Ag8BiGa7S32Zn16 (space group I-42m) / r2SCANh / mass per unit volume: 4.51 g/cm3 / energy above the convex hull of competing phases: 30 meV/atom
Hf5MoSi4 (space group P4/m) / r2SCAN / mass per unit volume: 10.60 g/cm3 / energy above the convex hull of competing phases: 7 meV/atom / crystal binding energy relative to isolated atoms: 6.43 eV per atom / density of states at the Fermi level: 0.37 per eV per atom
Zr6ZnN (space group P-1) / r2SCAN / mass per unit volume: 6.59 g/cm3 / energy above the convex hull of competing phases: 113 meV/atom / crystal binding energy relative to isolated atoms: 5.57 eV per atom / density of states at the Fermi level: 0.78 per eV per atom
zinc diarsenide (space group I4_122) / r2SCAN+rVV10 / mass per unit volume: 5.65 g/cm3 / energy above the convex hull of competing phases: 66 meV/atom / crystal binding energy relative to isolated atoms: 2.73 eV per atom [lab value: ZnAs2 (monoclinic, P21/c): density 4.94 g/cm³]
Au3Co2Hf3 (space group P-62m) / r2SCAN / mass per unit volume: 15.32 g/cm3 / energy above the convex hull of competing phases: 16 meV/atom / crystal binding energy relative to isolated atoms: 5.33 eV per atom / density of states at the Fermi level: 0.50 per eV per atom
O48PoPt8Sr8Te7 (space group P312) / r2SCANh / mass per unit volume: 6.72 g/cm3 / energy above the convex hull of competing phases: 1 meV/atom
BC16V40 (space group P1), spin polarization neglected / r2SCAN / mass per unit volume: 6.21 g/cm3 / crystal binding energy relative to isolated atoms: 5.98 eV per atom / density of states at the Fermi level: 0.449 per eV per atom
NZr2 (space group P-31m) / r2SCAN / mass per unit volume: 6.79 g/cm3 / crystal binding energy relative to isolated atoms: 6.72 eV per atom / density of states at the Fermi level: 0.745 per eV per atom
As4HgSi2Zn (space group I-4) / r2SCAN / mass per unit volume: 5.69 g/cm3 / energy above the convex hull of competing phases: 26 meV/atom / crystal binding energy relative to isolated atoms: 2.99 eV per atom
Al2GaInO6 (space group C2/c) / r2SCAN+rVV10 / mass per unit volume: 4.84 g/cm3 / energy above the convex hull of competing phases: 121 meV/atom / crystal binding energy relative to isolated atoms: 5.61 eV per atom
YPdGa (space group Pnma) / r2SCAN / mass per unit volume: 7.49 g/cm3 / energy above the convex hull of competing phases: -44 meV/atom / crystal binding energy relative to isolated atoms: 4.63 eV per atom / density of states at the Fermi level: 0.56 per eV per atom
orthorhombic BiSbSe3 / r2SCAN+rVV10 / mass per unit volume: 6.72 g/cm3 / energy above the convex hull of competing phases: 5 meV/atom / crystal binding energy relative to isolated atoms: 3.03 eV per atom